Formula; Symmetry; Case; Functional; Remark; Surface energy per unit area [J/m²]
CoNiSi4; Pmmn; (100) surface, 5.7 Å film; DFT-LDA; -; 1.98
Ti2CN; R-3m; (10-10) surface, 5.2 Å film; r²SCAN; doubtful: it includes the strain energy of another functional's geometry; 3.84
Ca2NF; R-3m; (11-20) surface, 7.1 Å film; PBEsol+D3(BJ); doubtful: it includes the strain energy of another functional's geometry; 1.49
NiMn; R-3m; (10-10) surface, 7.7 Å film; MEAM (force field); -; 1.70
PtSeTe; P3m1; (11-20) surface, 5.9 Å film; PET-OMat-S (machine-learned potential); -; 0.66
trigonal LiNbO3; -; (11-20) surface, 7.8 Å film; DFT-LDA; doubtful: it includes the strain energy of another functional's geometry; 1.55
TaVRu2; P4/mmm; (110) surface, 8.3 Å film; GGA-PBE; doubtful: it includes the strain energy of another functional's geometry; 2.57
WN; P63/mmc; (10-10) surface, 4.9 Å film; GGA-PBE; -; 1.07
cubic CsI; -; (110) surface, 13.2 Å film; PBE+rVV10L; doubtful: it includes the strain energy of another functional's geometry; 0.18
HfO2; P42/nmc; (100) surface, 5.3 Å film; vdW-DF-cx; -; 2.16
ordered Hf0.5Zr0.5C; R-3m; (10-10) surface, 3.8 Å film; GGA-PBE; doubtful: it includes the strain energy of another functional's geometry; 2.76
TiSi; Cmmm; (100) surface, 7.2 Å film; GGA-PBEsol; -; 1.76
GaAlNP; P3m1; (11-20) surface, 3.5 Å film; DFT-LDA; doubtful: it includes the strain energy of another functional's geometry; 0.59
HfMoAs4; Cm; (010) surface, 8.4 Å film; PET-OMAD-S (machine-learned potential); -; 1.56
YAg2; I4/mmm; (100) surface, 9.1 Å film; PW91; doubtful: it includes the strain energy of another functional's geometry; 1.22
Ta2RuCo; P4/mmm; (110) surface, 6.4 Å film; GGA-PBEsol; not the ground state; 2.42